Calculated properties

[DFT (r2SCAN)] O interstitial in the interfacial region of Al2O3 on As-terminated (001) In0.5Ga0.5As, 3.1 Å into the In0.5Ga0.5As from interface 1, the upper As-terminated (001) face of In0.5Ga0.5As against Al2O3, bonded to 1 As + 1 Ga at charge 0, bonded to 1 Al + 1 Ga at charge -2 (remark: one site in one model; one charge is only metastable; its depth differs with its charge; the same calculation in HSE06 missed its lab check): trap energy E_T − E_V for the 0/-2 transition, with respect to the In0.5Ga0.5As valence band = 0.36 eV